NiTi4Ge3 (space group I4/mcm) by GGA-PBEsol => elastic tensor component C13 76.38 GPa, elastic tensor component C33 281.6 GPa, elastic tensor component C44 33.66 GPa, highest spin moment of any atom 0.087 Bohr magnetons, Poisson's ratio from the Hill-averaged bulk and shear moduli 0.319, longitudinal acoustic velocity (polycrystalline average) 5.966 km/s
CuPt4Fe3 (space group P4/mmm) by GGA-PBEsol => elastic tensor component C13 178.7 GPa, elastic tensor component C33 314.9 GPa, elastic tensor component C44 122.6 GPa, highest spin moment of any atom 2.887 Bohr magnetons, Poisson's ratio from the Hill-averaged bulk and shear moduli 0.308